Calculated properties

When CuGa₃P₂Se₂ in P4̄m2, tetragonal is calculated with r²SCAN, the calculated bandgap is 0.85 eV.